Calculated properties

| Formula | Symmetry | System | Method | Remark | Result |
|---|---|---|---|---|---|
| tetragonal Ra₃Au₂O₄Br₂ | I4/mmm, No. 139 | - | rev-vdW-DF2 | - | net magnetic moment 0.00 μB per atom |
| perovskite CaRhO₃ | Pnma, No. 62 | double counting: following, kelvin: 600 | PBEsol+DMFT at 600 K, paramagnetic | - | paramagnet's gap by DMFT 0.0 eV; mass enhancement by DMFT 1.6; electronic heat capacity coefficient γ by DMFT, per formula unit 28.3 mJ/(mol K²); paramagnet's largest lasting local moment along one axis by DMFT 0.5 μB; largest instantaneous local moment along one axis by DMFT 1.41 μB |
| CdVF4 | I41md | - | r²SCAN | the magnetic order is undecided | net magnetic moment 0.50 μB per atom |
| orthorhombic Sr₂CaAs₂ | Cmc2₁, No. 36 | - | r²SCAN | - | net magnetic moment 0.00 μB per atom |
| Ba3In3Ge20 | P42/mmc | - | r²SCAN | - | volume 25.9 Å³ per atom |
| monoclinic Na₂Cu₂TiSe₄ | Pm, No. 6 | - | GGA-PBE | - | density 4.20 g/cm³; energy above competing phases -27 meV/atom; cohesive energy 3.64 eV/atom |
| monoclinic Lu₂BiOF₇ | Cm, No. 8 | - | HSE06 | - | net magnetic moment 0.00 μB per atom |
| monoclinic Ni₁₁Be₇P₂ | C2/m, No. 12 | - | r²SCAN | - | formation energy -0.39 eV per atom |